According to r2SCAN meta-GGA, dissolved Mo in HfB2 (P6/mmm) (rich limits set by the pure elements or spontaneous vacancies, ignoring other compounds) (remark: this method missed its lab check; may not be converged with the cell's size; this route is in doubt) has an equilibrium activation energy of diffusion by Hf vacancies, from its most stable site (Hf-rich) of 10.66 eV and an equilibrium activation energy of diffusion by Hf vacancies, from its most stable site (B-rich) of 7.45 eV.